Gd2Rh2Cd [Immm] by r2SCAN => volume 21.4 Å³ per atom
WPd6Ag [P4/mmm] by r2SCAN => volume 15.2 Å³ per atom
Ta2Pd4Pt [C2/m] by r2SCAN => volume 15.5 Å³ per atom
LaSc2Co [P4/mmm] by r2SCAN => volume 23.1 Å³ per atom